DFT results

With HSE06, we obtain for substitutional Y on the Si site in β-Si3N4 in P6_3/m, #176 (charge 0, spin 1/2, about Cs symmetry, nucleus: Si with 4 N at 1.65 to 1.78 Å, 3.72 Å from the atom with the most spin, mean of 2 alike) an atomic spin population (Voronoi partitioning) of 0.000 electrons, a p-projected spin magnetization within the atom's PAW sphere of -0.001 electrons and an atomic d spin population ρd (PAW sphere) of 0.001 electrons.
With PBEsol on HSE06 geometries, we obtain for Zr on Si's site in alpha-quartz SiO2 in P3221 (charge -1, spin 1/2, about C2 symmetry, nucleus: Si with 4 O at 1.60 to 1.62 Å, 4.96 Å from the atom with the most spin, mean of 2 alike) (remark: a lower, rearranged state exists) an atomic spin population (Voronoi partitioning) of 0.003 electrons.
Calculations on a complex of Sn on a lattice site and Fe at an interstitial site in diamond cubic Si in Fd-3m, #227 (charge +1, spin 3/2, about C2v symmetry, nucleus: Si with 4 Si at 2.35 to 2.36 Å, 4.55 Å from the atom with the most spin, mean of 2 alike) with DD-PBE0 on HSE06 geometries yield an atomic spin population (Voronoi partitioning) of 0.006 electrons.
With PBEsol on HSE06 geometries, we obtain for a complex of substitutional C on the N site and a missing O atom in Si2N2O in Cmc2_1, #36 (charge 0, spin 1/2, about C1 symmetry, nucleus: Si with 2 N at 1.76 to 1.77 Å and 1 C at 1.84 Å, 1.84 Å from the atom with the most spin) an atomic spin population (Voronoi partitioning) of 0.019 electrons.